Ru5PdGa5Pb (P1), far configuration by PET-MAD-S 1.6 (machine-learned potential) (remark: doubtful: the cell, or its vacuum, may be too small for this result) → pairwise interaction energy ΔE_int (positive = repulsive) 0.028 eV
Ti5MoRu4 (P4/mmm), (110) surface, 8.6 Å film by HSE06 hybrid DFT → electronic density of states near the Fermi level (within about 0.2 eV) 0.565 states/eV per atom
Ti8V4Pd3Au (Cm) by r2SCAN meta-GGA → Au–neighbour distance averaged over the 12 closest atoms 2.789 Å, Pd–neighbour distance averaged over the 12 closest atoms 2.767 Å
Cs3RbTe2Cl8Br4 (P-4m2) by GGA-PBEsol → hole eff. mass (directional harmonic avg.) 1.406 mₑ, arithmetic mean of the Voigt and Reuss shear moduli 6.19 GPa, VRH-averaged elastic modulus E 15.68 GPa, frequency of the highest optical mode at Γ in the computed cell 267.3 cm⁻¹, energy relative to the composition-weighted average of Cs2TeCl4Br2 and Rb2TeCl4Br2 in their I4/mmm forms 0.522 meV/atom, Poisson's ratio (Voigt–Reuss–Hill average) 0.267